single Co adatom at a type-A step edge (square microfacet) of Cu(111) / RPBE (remark: the same calculation in r2SCAN+rVV10 missed its lab check on metal adatoms) / step-foot adsorption energy, E_ads = E(slab+atom) − E(slab) − E(atom) -3.031 eV
one adsorbed Ir atom at a B-type step (triangular microfacet) of Ir(111) with an alternating Ir–Sb step edge / DFT (PBEsol) (remark: the same calculation in r2SCAN+rVV10 missed its lab check on metal adatoms; the adatom is metastable, as it's lower once it enters or rearranges the surface; the added element's arrangement is assumed) / step-foot adsorption energy, E_ads = E(slab+atom) − E(slab) − E(atom) -6.989 eV
a single Mo adatom at a close-packed step, with Sb in every second site of its edge, of Mo(110) / r2SCAN+rVV10 (remark: this method missed its lab check on metal adatoms; the adatom is metastable, as it's lower once it enters or rearranges the surface; the slab's magnetism may be an artefact; the added element's arrangement is assumed) / step-foot adsorption energy, E_ads = E(slab+atom) − E(slab) − E(atom) -5.059 eV
a single Rh adatom at an A step (with a square microfacet), with Ru in every second site of its edge, of Rh(111) / DFT (PBEsol) (remark: the same calculation in r2SCAN+rVV10 missed its lab check on metal adatoms; the added element's arrangement is assumed) / step-foot adsorption energy, E_ads = E(slab+atom) − E(slab) − E(atom) -6.445 eV
single Ru adatom at the triangular-microfacet B-type step edge of Ru(0001), Cu-substituted at every third edge site / r2SCAN+rVV10 (remark: this method missed its lab check on metal adatoms; the program warned about an electronic state; functionals disagree on its spin; the slab's magnetism may be an artefact; the added element's arrangement is assumed) / step-foot adsorption energy, E_ads = E(slab+atom) − E(slab) − E(atom) -5.809 eV
individual Ir adatom at the Co(0001) B-step with triangular microfacets / r2SCAN+rVV10 (remark: this method missed its lab check on metal adatoms; the adatom is metastable, as it's lower once it enters or rearranges the surface) / step-foot adsorption energy, E_ads = E(slab+atom) − E(slab) − E(atom) -6.921 eV